Computed values

When the reaction Hf(NMe2)4 → C8H23HfN4* + H* (by C-H scission; Hf(NMe2)4 = tetrakis(dimethylamido)hafnium) at a full inhibitor layer of phenol (bound by phenol → C6H5O* + ½ H2; 2.7 per nm²) on clean W(110) surface (in-plane cell area 1.48 nm², pressure of the gas 10 Pa) is calculated with transition-state theory on rev-vdW-DF2//r2SCAN+rVV10 (remark: not checked against measurements; a product has no bond to the surface, and might desorb; with estimated vibrations), the log10 of the reverse rate constant in s⁻¹ at 250 °C is 11.1.